DFT results

compound & space group & method & net spin moment [μ_B/atom] \\
\hline
LaPtGe & I41md & r2SCAN meta-GGA & 0.00 \\
RuSbS & P2$_1$/c & r²SCAN+rVV10 & 0.00 \\